Calculated properties

compound, case, method, remark, initial-state part of the Si 2p3/2 shift (relative to Si bonded to H and 3 C in gaseous SiHMe3) [eV]
clean hexagonal La2O3(0001), "Si atom (in C3H9Si; bonded to 3 C, and to O of the surface) of reacted SiHMe3 (split into C3H9Si (on O) and H (on La)), coverage 0.83 per nm²", r²SCAN ΔSCF on r²SCAN+rVV10 geometries, not checked against measurements; other products may be lower, 0.58